Computed values

Task: estimate the GAM result for InSn3 (space group I4/mmm) (remark: doubtful: it relaxed to a cell whose proportions differ from the given one's by over 8%).
Answer: N(E) within ~0.4 eV of E<sub>F</sub> 0.521 states/eV per atom

Q: What does r2SCAN give for Mg<sub>3</sub>Si<sub>2</sub> (space group #127)?
A: The N(E) within ~0.4 eV of E<sub>F</sub> is 0.259 states/eV per atom.

Task: estimate the HISS result for Zn substituting for Ga in Y5Ir2Ga (space group Fmmm) (1 in 4).
Answer: N(E) within ~0.4 eV of E<sub>F</sub> 0.708 states/eV per atom

Task: estimate the r2SCAN result for Ti<sub>3</sub>GeN<sub>2</sub> (space group #194).
Answer: N(E) within ~0.4 eV of E<sub>F</sub> 0.437 states/eV per atom

Q: What does HSE06 give for A15 Cr<sub>3</sub>Ge?
A: The N(E) within ~0.4 eV of E<sub>F</sub> is 0.535 states/eV per atom.

Task: estimate the optPBE-vdW result for a neutral O interstitial in Ta<sub>2</sub>CoAl<sub>3</sub> (space group #194) (periodic cell with 36 atoms).
Answer: N(E) within ~0.4 eV of E<sub>F</sub> 0.646 states/eV per atom

Task: estimate the r2SCAN result for Zr4P3S (space group R-3m).
Answer: N(E) within ~0.4 eV of E<sub>F</sub> 0.434 states/eV per atom

Task: estimate the HISS result for an O substitutional on N (site 1 of 7) in Hf<sub>3</sub>Ti<sub>4</sub>N<sub>7</sub> (space group #160) (with 4.76% oxygen) (remark: doubtful: this method may have relaxed the cell to another structure than the given one).
Answer: N(E) within ~0.4 eV of E<sub>F</sub> 0.247 states/eV per atom